{"formula": "gas-phase dissociative ionization e⁻ + BMe2(iPr) → BMe2 + iPr⁺ + 2 e⁻", "xc": "PBE0-D3(BJ)//ωB97X-D3(BJ)", "remark": "not checked against measurements", "thermochemical threshold energy at 0 K [eV]": 11.26}
{"formula": "neutral hydrolysis of the Si-N bond in the silicon oxynitride cluster model Si(OSiH₃)(NH₂)₂-NHSiH₃ in water", "case": "neat H₂O, associative path, 3 added explicit H₂O", "xc": "r²SCAN-D4/SMD//B3LYP-D4", "remark": "this method missed its lab check", "Gibbs energy of the reactant complex relative to the separated reactants (25 °C) [kJ/mol]": 8.4, "Gibbs energy of the first transition state relative to the separated reactants (Si-O forms, 25 °C) [kJ/mol]": 69.4, "Gibbs energy of the first intermediate relative to the separated reactants (adduct, 25 °C) [kJ/mol]": -17.5, "Gibbs energy of the second intermediate relative to the separated reactants (adduct, 25 °C) [kJ/mol]": 23.9, "Gibbs energy of the third intermediate relative to the separated reactants (adduct, 25 °C) [kJ/mol]": 2.0, "Gibbs energy of the fourth transition state relative to the separated reactants (Si-N breaks, 25 °C) [kJ/mol]": 8.0}
{"formula": "amorphous-phase MgSiO₃", "case": "reaction Si-O + HF → Si-F + H-O of one molecule with one Si-O bond, at a 1.7 Å scissile bond chosen as representative, where the attacked silicon has 4 O ligands and the leaving oxygen binds 2 Si and 1 Mg at 110° and 111° to the bond", "xc": "r²SCAN+rVV10", "remark": "not checked against measurements; a learned potential made the glass; the search is unsure in glasses with a metal", "energy of the molecule beside the bond before it reacts (relative to the free gas and the empty glass) [eV]": 1.21}
{"formula": "B replacing Si at the coincidence heterointerface of the tetragonal polymorph of WSi₂, (110) face, and the Ta-terminated (0001) face of WC-prototype TaN", "case": "1 solute per 0.71 nm², 4:9 surface unit cell match, twist angle 0.2°, TaN strain 3.1% and 2.3%", "xc": "r²SCAN", "remark": "not checked against measurements; an idealized interface, with no sites tried inside the TaN; the host has moments that may be an artifact; the conductor would break within itself first", "free-surface segregation energy from a substitutional site in bulk WSi2 (negative if bound) (solute on the WSi2 fracture surface) [eV]": -0.05}
{"formula": "the gas-phase reaction PtCl4 → PtCl3 + Cl", "xc": "ωB97M(2)//PBE0-D3(BJ)", "remark": "not checked against measurements; the functionals disagree widely", "bond dissociation enthalpy at 298 K [kJ/mol]": 176.7}
{"formula": "unimolecular decomposition of RhH(PF₃)₂(g) to Rh(PF₃)₂(g) and H(g)", "xc": "r²SCAN-D4//ωB97X-D3(BJ)", "remark": "not checked against measurements", "bond dissociation energy at 0 K [eV]": 2.76}
{"formula": "Ni(100) at zero adsorbate coverage", "case": "etch step HCl(g) → Cl (on 4 Ni) + H (on 2 Ni) (HCl breaking its H-Cl bond), 0.96 nm² supercell", "xc": "rev-vdW-DF2//r²SCAN+rVV10", "remark": "not checked against measurements", "reaction energy (from the separated reactants to the product) [eV]": -2.06}
{"formula": "MoH2(cyclo[CCHCHCHCH])Cp adsorbed on Mo/N-terminated β-Mo2N(001)", "xc": "RPBE//rev-vdW-DF2", "remark": "the same calculation in rev-vdW-DF2 missed its lab check", "formation energy (against Mo(s), CH4(g) and H2(g)) [eV]": 11.91}
{"formula": "boron carbide", "sg": "Cm, monoclinic", "case": "Si at an interstitial site, Δμ_i = 0 for all elements, relative to the elemental phases", "xc": "r²SCAN with HSE06 band edges", "remark": "a lower state may be missing; the guest may have taken a host atom's site; not checked against measurements", "formation energy with Fermi level in mid gap [eV]": 6.13, "most stable charge with Fermi level in mid gap [e]": 0.00}
{"formula": "dissociative electron attachment to gas-phase GaI producing Ga⁻ and I", "xc": "PBE0-D3(BJ)//ωB97X-D3(BJ)", "remark": "not checked against measurements; an atom's spin-orbit lowering may be too small", "thermochemical threshold energy at 0 K [eV]": 3.16}
{"formula": "gaseous RuCl", "case": "name: ruthenium monochloride", "xc": "ωB97M-V//ωB97X-D3(BJ)", "change in the cation's energy on relaxing from the neutral's geometry [eV]": -0.11}
{"formula": "[InF₅(H₂O)]²⁻ dissolved in water", "case": "geometry: octahedral, multiplicity: 1", "xc": "ωB97M-V/SMD//B3LYP-D4 with no outer waters", "lowest Wiberg bond order from In to F": 0.39, "highest Wiberg bond order from In to F": 0.40, "Wiberg bond order from In to water": 0.21}